Simulation summary

harmonic transition-state theory on optB88-vdW//rev-vdW-DF2 run on surface reaction MoO2F2_ads → MoO2F_ads + F_ads on Mo(110) with 14.3 × 10¹⁴ cm⁻² of preadsorbed Al, slab area 1.12 × 10⁻¹⁴ cm² per cell (remark: the same calculation in rev-vdW-DF2 missed its lab check on clean surfaces' barriers; an adsorbed state may be short-lived; it may split as it lands; may be too fast, as any rise to the separated fragments isn't counted) finished: log10 of the forward rate constant in s⁻¹ at 200 °C = 12.6, log10 of the forward rate constant in s⁻¹ at 300 °C = 12.6, log10 of the forward rate constant in s⁻¹ at 400 °C = 12.6
RPBE ΔSCF on r²SCAN+rVV10 geometries run on O(2×2)/Ru(0001) surface with hcp-site O at 1/4 ML coverage, C atom (bonded to 3 H and C) of intact adsorbed HNEtMe, adsorbed at a surface density of 0.99 × 10¹⁴ per cm² (remark: not checked against measurements; the hole is probably overscreened in this small cell) finished: core-level C 1s binding-energy shift (relative to C bonded to 3 H and C in gaseous HNEtMe, after adding the adsorbate-free surface's work function) = -0.15 eV
transition-state theory on r²SCAN+rVV10 run on GeSe2 glass, reaction Ge-Se + HBr → Ge-Br + H-Se of one molecule with one Ge-Se bond, for one 2.39 Å Ge–Se bond chosen for its low-energy transition state, attacked Ge coordinated by 4 Se, leaving Se by 2 Ge, Ge–Se–Ge angle 103° (remark: not checked against measurements; a learned potential made the glass; may be several orders of magnitude too high; the highest of 3 saddles; a higher saddle may lie on the way; counted from a lower form of the glass; no tunnelling or back reaction) finished: log₁₀ of the pseudo-first-order rate constant per bond in s⁻¹, in equilibrium with gas at 1 bar and 25 °C = 2.1
r²SCAN molecular dynamics run on SiO2 (amorphous, 1.4 free OH/nm²), one impact of a neutral 35 eV Ar atom, incidence: normal, impact parameters: 0.34 Å (O, 0.6 Å deep) and 1.46 Å (Si, 1.2 Å deep), slab temperature: 0 K, depth origin: topmost host atom, positive downward (remark: the total energy wasn't well conserved; one trajectory, not a mean; a learned potential made the glass) finished: increase in potential energy at t = 1 fs = -0.02 eV, increase in potential energy at t = 6 fs = 0.16 eV, increase in potential energy at t = 11 fs = 2.01 eV, increase in potential energy at t = 16.5 fs = 10.17 eV, increase in potential energy at t = 17.8 fs = 11.61 eV, increase in potential energy at t = 25.4 fs = 9.83 eV
PW6B95-D3(BJ)//ωB97X-D3(BJ) run on protolytic elimination of HCl from SiCl2(OCH3)2 + CH3OH to form SiCl(OCH3)3 in the gas phase finished: enthalpy change of the reaction at 298 K = -20.5 kJ/mol
transition-state theory with Eckart tunneling on ωB97M-V//ωB97X-D3(BJ) run on gas-phase protonolysis of (EtCp)Rh(CO)2 by HCl, giving RhCl(CO)2 and EtCpH, EtCpH: 1-ethylcyclopentadiene (remark: this method missed its lab check on rates) finished: log10 of the per-collision reaction probability at 100 °C in the high-pressure limit = -18.4, log10 of the per-collision reaction probability at 200 °C in the high-pressure limit = -15.4, log10 of the per-collision reaction probability at 300 °C in the high-pressure limit = -13.5, log10 of the per-collision reaction probability at 400 °C in the high-pressure limit = -12.1
r²SCAN with a full core hole run on a-InZnO (In:Zn = 1:3), O atom (of those within 4 Å) whose 1s level changes most at an O vacancy (charge 0) (remark: such values missed their lab check; a learned potential made the glass; most sites may ionize in a larger cell; some sites aren't minima in HSE06; some sites include a lasting rearrangement of the glass) finished: onset energy E_onset of the O K absorption edge at 0.25 Mb (average of 27 site values, 1 eV broadening, calibrated against the measured ZnO peak) = 531.61 eV, O K-edge onset (σ = 0.25 Mb, 1 eV broadening, calibrated to expt. ZnO peak, min. of 27 sites) = 530.65 eV, 27-site maximum of the O K-shell photoabsorption threshold Eth (0.25 Mb crossing, 1 eV smearing, calibrated to the experimental ZnO peak position) = 532.39 eV, standard deviation (1σ) of the O K-edge absorption onset over 27 sites = 0.36 eV, mean O K-edge onset energy of the 3 sites coordinated by 2 In and 2 Zn (at a cross section of 0.25 Mb, 1 eV broadening, aligned to the experimental ZnO peak) = 531.68 eV, mean O K-edge onset energy of the 4 sites coordinated by 3 In and 1 Zn (at a cross section of 0.25 Mb, 1 eV broadening, aligned to the experimental ZnO peak) = 531.26 eV
r²SCAN run on a-InZnO (In:Zn = 1:2), In atom (bonded to 6 O; 2.58 Å from the defect) at interstitial H (charge +1; as a hydroxyl; nearest metals Zn at 2.2 Å, Zn at 2.5 Å, In at 2.6 Å, In at 2.6 Å and In at 2.8 Å) (remark: such values missed their lab check, which had only other elements; a learned potential made the glass) finished: ¹¹⁵In quadrupolar coupling constant C_Q = -65 MHz, η (EFG) = 0.80
r²SCAN+rVV10 run on vacant O site at the 180° domain wall lying in the (010) plane of the polar o-phase (Pca2₁) of Hf0.5Zr0.5O2, with the tetragonal pattern kept and the polar layers in register, cations ordered in planes that alternate along c, at -1% biaxial strain across the polar axis, charge 0, defect at (0.25, 0.75, 0.25) of the non-polar parent's cell, 3-fold O site, one defect per 53 Å² of wall (remark: not checked against measurements) finished: abs(E_domain 1 − E_domain 2) of the defect = 0.033 eV
DD-PBE0 on HSE06 geometries run on rutile SnO2, Sn-site Sb next to Sn-site Zn, charge 0, spin 1/2, about Cs symmetry, nucleus: Sb with 6 O at 1.94 to 2.03 Å, part of the defect, 4.99 Å from the atom with the most spin (remark: the isotropic part lacks core polarization) finished: A_iso(¹²¹Sb) = -0.01 MHz, anisotropic ¹²¹Sb hyperfine constant b (A∥ = a + 2b) = 0.15 MHz
r²SCAN run on amorphous In-Ga-Zn oxide (In:Ga:Zn = 1:3:6), Zn atom (bonded to 3 O; to 4 O without the defect; 1.77 Å from the defect) at an O vacancy (charge 0; the missing O was bonded to 4 Zn; nearest metals Zn at 1.6 Å, Zn at 1.8 Å, Zn at 1.8 Å, Zn at 2.9 Å and Zn at 3.1 Å) (remark: not checked against measurements; a learned potential made the glass; with the core hole its sign may differ) finished: ΔEB(Zn 1s, initial state) with respect to the pristine-film Zn average = 0.98 eV, initial-state Zn 1s core-level binding energy shift relative to the same atom in the defect-free structure = 0.67 eV
r²SCAN on PBEsol geometries run on CuAl2 (I4/mcm), randomly distributed Re_Cu substitutional defects, concentration 9% on the copper sublattice, 2.9 per 100 sites overall finished: approximate percentage of the projected density of states at EF on Cu atoms = 44 %, approximate percentage of the projected density of states at EF on Al atoms = 40 %, approximate percentage of the projected density of states at EF on Re atoms = 16 %
r²SCAN ΔSCF on r²SCAN+rVV10 geometries run on AlN(10-10) with one NH2 on each surface Al atom and one H on each surface N atom, N atom (in C3H10AlN2O; bonded to 2 H and N; accepting 2 H bonds from N) of the adsorbed product of the step N-AlMe(OiPr)* + N2H4 → N-Al(OiPr)(NHNH2)* + CH4 (earlier: AlMe2(OiPr) monomer binds at N-H and loses Me as CH4), adsorbed at a surface density of 1.08 × 10¹⁴ per cm² (remark: its lab check passed, but had no case like this; the product may have lower forms) finished: N 1s core-level binding energy (CLBE, from the surface's pre-adsorption vacuum level, aligned to one measured peak) = 404.40 eV, nitrogen 1s core-electron binding energy shift (ΔCEBE) from the same level in the substrate = 3.54 eV, N 1s CLS in the initial-state approximation, relative to the substrate peak = 1.96 eV, final-state term of ΔEB(N 1s) relative to the substrate peak = 1.58 eV
HSE run on HfZrO4 (Pc), O-site C next to Hf-site Sc, polar orthorhombic phase, Hf and Zr in alternate (001) planes, charge +2, spin 1/2, on the O site with 1 Hf and 2 Zr at a mean 2.11 Å, about C1 symmetry, nucleus: Zr with 7 O at 2.09 to 2.26 Å, 3.21 Å from the atom with the most spin (remark: the isotropic part lacks core polarization) finished: anisotropic component (A∥ − A_iso)/2 of the ⁹¹Zr hyperfine tensor = -2.05 MHz
HSE run on a Si vacancy near the interface of SiO2 on Si(111), 1.9 Å into the Si from interface 1, at a site bonded to 4 Si (remark: one site in one model; one charge is only metastable; this method missed its lab check) finished: E − Ev of Si for the vertical +2 → +1 transition = 0.11 eV, structural relaxation energy after vertical charging, q = +2 to q = +1 = 0.23 eV, mass-weighted structural difference between the equilibrium geometries in charge states +2 and +1 = 9.4 amu^½ Å
LDA run on an antiparallel bilayer of H-WTe2 on GaS midway between AbbA BaB and AbbA CbC stacking, sites lettered from the bottom, anions in capitals, strained to a common lattice (remark: not checked against measurements) finished: E − E(AbbA BaB) = 25.98 meV per unit cell, spacing of the atomic planes bounding the van der Waals gap = 3.369 Å, electrostatic potential step Δφ across the slab (vacuum above minus below) = 18.0 mV
r²SCAN+rVV10 run on β-Si3N4(0001) with 6.0 NH2 and 6.0 NH per nm², band of the antisymmetric N-H stretch of NH2 bonded to Hf (the lower in wavenumber of 2 such; one mode per cell) at the reacting site after the step N-H* + N-Hf(NH2)3* → (N)2Hf(NH2)2* + NH3 (earlier: HfCl4 binds at N-H and loses Cl as HCl, then NH3 replaces the grafted group's Cl with NH2, releasing HCl (three times)), 1.5 nm² cell (remark: not checked against measurements; the product may have lower forms) finished: surface-normal component of the infrared intensity per cell = 0.0 km/mol
HSE run on monoclinic ZrO2 (P21/c), Os on Zr's site, charge -3, spin 1/2, about C1 symmetry, nucleus: O with 1 Os at 1.97 Å and 2 Zr at 2.00 to 2.12 Å, 1.97 Å from the atom with the most spin (remark: this charge is never the stable one) finished: isotropic ¹⁷O hyperfine constant A_iso = -2.52 MHz, ¹⁷O dipolar hyperfine coupling T (A∥ = a_iso + 2T) = -10.0 MHz, ¹⁷O CQ = -2.30 MHz, quadrupole asymmetry parameter = 0.50, local spin population from Voronoi analysis = 0.071 electrons, integrated s spin density inside the atomic PAW sphere = 0.001 electrons
HSE run on monoclinic HfO2(001) on amorphous SiO2, Si atom (bonded to 3 O at 1.62 to 1.64 Å and 1 Si at 2.42 Å; 1.4 Å from the defect's centre; 6.1 Å into the amorphous SiO2 from the interface) at an O vacancy (charge 0; 6.2 Å into the amorphous SiO2 from the interface) in a stack (remark: one small model of the interface) finished: q_IAO(Si) in the ground state = 1.38 e
RPBE//rev-vdW-DF2 run on reaction Ti(CH3CH(CH3)O)3(CH3C(CH3)O)* → Ti(CH3CH(CH3)O)3* + CH3C(CH3)O* on Si/Ti-terminated C54-TiSi2(131) (axes a < b < c) finished: activation barrier relative to the adsorbed reactant = 0.43 eV
HSE06 on r²SCAN+rVV10 geometries run on hexagonal WSe2 (2H, P63/mmc) with 6.25% Te occupancy of the Se site (2.0×10²¹ Te atoms/cm³), bulk layered host at its undoped r2SCAN+rVV10 lattice constants, regularly spaced neutral dopants, without spin-orbit effects (remark: this method missed its lab check) finished: calculated energy gap change due to doping, between the band edges of host character = -0.061 eV
LAK on r²SCAN geometries run on amorphous In-Zn oxide (In:Zn = 1:5), Zn atom (neighbours O at 1.94, 1.95 and 1.99 Å; H at 1.63 Å; nearest metal Zn at 3.00 Å; 1.64 Å from the defect) at an O vacancy holding two H (charge 0; as two H on metals; the missing O was bonded to 4 Zn; nearest metals Zn at 1.9 Å, Zn at 1.9 Å, Zn at 2.3 Å, Zn at 2.4 Å and Zn at 3.1 Å) (remark: such values missed their lab check; a learned potential made the glass) finished: ⁶⁷Zn quadrupolar coupling constant C_Q = 16.4 MHz, η (EFG) = 0.15
HSE run on O vacancy in the interfacial region of orthorhombic HfO2(100) on amorphous Al2O3, o-HfO2, d = 2.8 Å from interface 2, 4 Hf neighbours (remark: one site in one model) finished: net spin moment of the cell at charge 0 = 0.00 Bohr magnetons, R_min(Hf-Hf) across the vacancy (charge 0) = 3.23 Å
GGA-PBEsol run on NiSi (Pnma), randomly placed Hf atoms on Si sites, 12.0 per 100 lattice sites, or 24% of the Si sites (remark: the lattice partly rebuilt itself on relaxing; a cell changed shape, which a film might not allow; not fully relaxed) finished: typical dNN(Hf–Hf) = 3.19 Å, typical distance d(Hf–Si) to the closest Si atom = 2.77 Å, typical distance d(Hf–Ni) to the closest Ni atom = 2.55 Å, typical dNN(Si–Si) = 2.62 Å, typical distance d(Si–Ni) to the closest Ni atom = 2.26 Å, typical dNN(Ni–Ni) = 2.47 Å
r²SCAN run on HfO2, O knock-on, baddeleyite-type P2_1/c (a < b < c, β = 99°), 3-fold coordinated by Hf, 192 atoms, T = 0 K, PKA direction [1 -0.98 0.34], 17° from the direction toward a bonded neighbour, passing 0.6 Å from the Hf atom 2.0 Å ahead, one run at E_PKA = 42.8 eV (remark: not checked against measurements; the pseudopotentials are a few % off in the closest collision) finished: trajectory's peak potential energy above that of the defect-free crystal = 31.69 eV
r²SCAN+rVV10 run on zb-ZnS(110), bare, etch step *ZnBr + HBr(g) → *ZnBr-Br + H (on 1 S), where Br is shared with Zn (HBr splitting its H-Br bond; once the site has reacted with 1 HBr), periodic surface cell, 1.22 nm² in area (remark: not checked against measurements; a higher saddle may lie on the way; the saddle covers only a later part of the step) finished: activation energy from the initial state = 0.47 eV, energy of the transition state relative to the isolated reactants = -0.48 eV
r²SCAN on HSE06 geometries run on wurtzite GaN (P63mc), Ga-site Mn next to N-site S, charge +1, spin 2, about Cs symmetry, nucleus: Mn with 3 N at 1.90 to 1.97 Å and 1 S at 2.34 Å, part of the defect and with the most spin (remark: not checked against measurements) finished: manganese-55 quadrupolar coupling constant = -35.8 MHz
r²SCAN run on zinc interstitial near the heterointerface of an amorphous HfO2 film on amorphous In3GaZn2O8, 7.0 Å into the amorphous In3GaZn2O8 from interface 2, bonded to 4 O at charge +2 (remark: one site in one model; shallow levels aren't counted) finished: stable charge q between the valence and conduction band edges of a-In3GaZn2O8 = 2 e
G0W0@ωB97X-D3(BJ)//ωB97X-D3(BJ) run on gaseous c-C4F8, name: octafluorocyclobutane (remark: not checked against measurements) finished: BE of occupied level 14 (levels counted from the highest, degeneracies grouped) = 28.9 eV, BE of occupied level 15 (levels counted from the highest, degeneracies grouped) = 39.0 eV, BE of occupied level 17 (levels counted from the highest, degeneracies grouped) = 40.6 eV
B3LYP-D4/C-PCM run on second intermediate in the aqueous cleavage of the Si-O bond of Si(OH)3-OCH3 (a cluster model of deposited SiO2) by H3PO4, 3 further explicit waters, etchant at 1 mol/L, associative path; at this point: adduct finished: Si–O distance to the leaving group = 1.962 Å
a mean-field microkinetic model on RPBE//rev-vdW-DF2 (worse than guessing on published processes) run on thermal Ir ALD on Ir(211) with [Ir(hfac)(CO)2] as precursor and CH3OH as co-reactant, doses: 10 Pa for 2 s then 100 Pa for 10 s, with 5 s purges, hfac: hexafluoroacetylacetonate (remark: this model missed its lab check; every site acts as a step edge in the model; the precursor already loosens a ligand as it lands; the model has no sink for the precursor's carbon, so any that stays limits growth; no growth of Ir, with solid C favoured; that may be false, as this functional puts deposition too far uphill) finished: net Ir loading per cycle at T = 100 °C = 0.00 atoms/nm², net Ir loading per cycle at T = 200 °C = 0.00 atoms/nm², net Ir loading per cycle at T = 300 °C = 0.00 atoms/nm², net Ir loading per cycle at T = 400 °C = 0.00 atoms/nm²
HSE run on sapphire (Al2O3), Al-site Co, charge -2, spin 1, about C3 symmetry, nucleus: O with 4 Al at 1.81 to 2.08 Å, 4.23 Å from the atom with the most spin, mean of 3 alike finished: isotropic ¹⁷O hyperfine constant A_iso = -0.89 MHz, ¹⁷O dipolar hyperfine coupling T (A∥ = a_iso + 2T) = -0.18 MHz, local spin population from Voronoi analysis = 0.001 electrons, integrated p spin density inside the atomic PAW sphere = 0.001 electrons